Calculated properties

## Nb₂Ta₂Se₃S₃ in Pm
PET-OMat-S (machine-learned potential) results
compression modulus: 75 GPa

## Pb5CdS6 in C2/m, (010) surface, 6.2 Å film
HSE06 results
theoretical direct band gap: 0.704 eV

## GaNiV in P6̄m2
PBEsol results
compression modulus: 184 GPa

## (010)-oriented AuPtCa₂ surface in P2₁/m, film thickness 8.8 Å
SCAN+rVV10 results
remark: doubtful
DOS near EF (about ±0.2 eV): 0.401 states/eV per atom

## (100)-oriented NiRuW₂ surface in I4/mmm, film thickness 3.8 Å
MS1 results
work function Φ: 4.34 eV

## ZnHg₂CdS₄ in P3m1, Bi-on-Cd substitution, 1 out of 4
HSE06 results
theoretical largest Eg near the Fermi energy: 1.075 eV
theoretical highest occupied to lowest unoccupied eigenvalue gap: 0.000 eV

## SnNbTaO₆ in Cm
SevenNet-l3i5 (machine-learned potential) results
E_f: -2.36 eV/atom

## (001)-oriented UK₂O₄ surface in I4/mmm, film thickness 19.8 Å
r²SCAN+SOC results
theoretical direct band gap: 1.900 eV

## AuCu2Zn in Pmmm, (110) surface, 4.4 Å film
r²SCAN+SOC results
remark: doubtful
DOS near EF (about ±0.2 eV): 0.354 states/eV per atom

## VBr2 in P-3m1
HISS results
remark: not the ground state
theoretical largest Eg near the Fermi energy: 4.891 eV
theoretical highest occupied to lowest unoccupied eigenvalue gap: 4.891 eV
largest atomic spin magnetic moment: 2.749 μB

## PdNbTi₂ in P4/mmm
r²SCAN results
volume: 16.4 Å³ per atom

## CuSiO3 in Pmma
PBEsol+SOC results
remark: not the ground state
largest atomic spin magnetic moment: 0.634 μB
largest magnitude of the atomic orbital moment μL: 0.064 μB